DFT results

- orthorhombic Sc₃AsO₆ (space group Pbca): r²SCAN+rVV10 net magnetization 0.00 μ_B/atom
- CaMo2Al20 (space group Fd-3m): r²SCAN bulk elastic modulus 100 GPa
- monoclinic NbO(SeO₃)F (space group P2₁/m): r²SCAN+rVV10 formation energy -2.09 eV per atom
- cubic TiTa₂Mn (space group F4̄3m): r²SCAN mass per unit volume 11.67 g/cm³, energy above the lowest-energy combination of other phases 131 meV per atom, cohesive energy Ec 5.90 eV per atom, electronic DOS g(EF) 0.89 per eV per atom
- hexagonal Mn₃Al (space group P6₃/mmc), (101̄1) surface: r²SCAN work function 3.91 eV
- orthorhombic Zr₇Ir₂B₁₀ (space group Cmmm): r²SCAN net magnetization 0.00 μ_B/atom
- Ag2FeO4 (space group Fddd): r²SCAN mass per unit volume 6.00 g/cm³, energy above the lowest-energy combination of other phases 84 meV per atom, cohesive energy Ec 3.74 eV per atom
- triclinic TiW₃Si₂ (space group P1): r²SCAN net magnetization 0.00 μ_B/atom
- Sc2TeO6 (space group P-31c), no spin: r²SCAN+rVV10 computed band gap Eg 3.55 eV
- GaSn4Sb (space group P63mc), (11-20) surface: r²SCAN+rVV10 specific surface energy 0.65 J m-2
- CNCl (space group Pmmn), (310) surface: r²SCAN+rVV10 specific surface energy 0.12 J m-2
- hexagonal RhSF (space group P6₃mc): r²SCAN shear modulus G 22 GPa, Young's modulus (Y) 56 GPa